DFT results

amorphous Al2O3–SiO2 (50.4 mol% Al2O3, 49.6 mol% SiO2) | HSE06 (remark: a learned potential made the glass) | theoretical band gap including tail states: 5.640 eV
amorphous SiO2–Y2O3–TiO2 (71.2 mol% SiO2, 22.7 mol% Y2O3, 6.1 mol% TiO2) | r²SCAN (remark: a learned potential made the glass) | theoretical band gap including tail states: 3.599 eV
amorphous Y2O3–SiO2–Al2O3 (32.8 mol% Y2O3, 50.7 mol% SiO2, 16.4 mol% Al2O3) | HSE06 (remark: a learned potential made the glass) | theoretical band gap including tail states: 5.519 eV
amorphous SiO2–Sc2O3 (96.9 mol% SiO2, 3.1 mol% Sc2O3) | r²SCAN (remark: a learned potential made the glass) | theoretical band gap including tail states: 5.111 eV
amorphous La2O3–SiO2 (35.1 mol% La2O3, 64.9 mol% SiO2) | HSE06 (remark: a learned potential made the glass) | theoretical band gap including tail states: 5.816 eV
amorphous Si0.68Mg0.32O1.26N0.28 | r²SCAN (remark: a learned potential made the glass) | theoretical band gap including tail states: 3.680 eV
amorphous Si0.66La0.22Al0.12O0.99N0.56 | HSE06 (remark: a learned potential made the glass) | theoretical band gap including tail states: 4.497 eV
amorphous SiO2–Al2O3 (71 mol% SiO2, 29 mol% Al2O3) | r²SCAN (remark: a learned potential made the glass) | theoretical band gap including tail states: 4.684 eV
amorphous Si57Y30Sc13 oxynitride with 23% N | HSE06 (remark: a learned potential made the glass) | theoretical band gap including tail states: 4.569 eV
amorphous SiO2–La2O3–Sc2O3 (78.8 mol% SiO2, 12.7 mol% La2O3, 8.5 mol% Sc2O3) | HSE06 (remark: a learned potential made the glass) | theoretical band gap including tail states: 5.821 eV
amorphous Si52Al40Y8 oxynitride with 7% N | HSE06 (remark: a learned potential made the glass) | theoretical band gap including tail states: 4.705 eV
amorphous Al2O3–SrO–SiO2 (36.1 mol% Al2O3, 40.8 mol% SrO, 23.1 mol% SiO2) | r²SCAN (remark: a learned potential made the glass) | theoretical band gap including tail states: 4.104 eV